Computed values

Q: What does r2SCAN meta-GGA give for orthorhombic lanthanum chromium oxide?
A: The largest atom-resolved magnetic moment is 2.33 Bohr magnetons, the saturation magnetization is 0.00 T and the ferromagnetic stabilization energy relative to the lowest competing magnetic order is -80 meV per magnetic atom.
When it is measured, the ordered moment is 2.45 μB (for Cr, 4.2 K).

Task: estimate the r2SCAN+U result for MnU₂O₆ (space group No. 12).
Answer: largest atom-resolved magnetic moment 4.37 Bohr magnetons, saturation magnetization 0.72 T and ferromagnetic stabilization energy relative to the lowest competing magnetic order 1.3 meV per magnetic atom

Q: What does r2SCAN meta-GGA give for ZrCu (space group No. 8)?
A: The largest atom-resolved magnetic moment is 0.05 Bohr magnetons, the saturation magnetization is 0.03 T, the abs((N_↑ − N_↓)/(N_↑ + N_↓)) at EF is 11 % and the ferromagnetic stabilization energy relative to the lowest competing magnetic order is 0.0 meV per magnetic atom.

Q: What does r2SCAN+U give for Ca₃Fe₂O₅Br₂ (space group No. 44)?
A: The largest atom-resolved magnetic moment is 3.77 Bohr magnetons, the saturation magnetization is 0.00 T and the ferromagnetic stabilization energy relative to the lowest competing magnetic order is -305 meV per magnetic atom.

Q: What does r2SCAN+rVV10 give for V₂OCl₂ (space group No. 139)?
A: The largest atom-resolved magnetic moment is 1.96 Bohr magnetons, the saturation magnetization is 0.00 T and the ferromagnetic stabilization energy relative to the lowest competing magnetic order is -348.8 meV per magnetic atom.

Task: estimate the r2SCAN+U result for NaCrCl₃ (space group No. 15).
Answer: largest atom-resolved magnetic moment 3.47 Bohr magnetons, saturation magnetization 0.41 T and ferromagnetic stabilization energy relative to the lowest competing magnetic order 10.2 meV per magnetic atom

Task: estimate the r2SCAN+U+rVV10 result for FeWO₄Br (space group No. 44).
Answer: largest atom-resolved magnetic moment 3.88 Bohr magnetons, saturation magnetization 0.00 T and ferromagnetic stabilization energy relative to the lowest competing magnetic order -12 meV per magnetic atom

Task: estimate the r2SCAN+rVV10 result for TaVI₆ (space group No. 162) (remark: the magnetic order is undecided).
Answer: largest atom-resolved magnetic moment 2.44 Bohr magnetons, saturation magnetization 0.00 T and ferromagnetic stabilization energy relative to the lowest competing magnetic order -1 meV per magnetic atom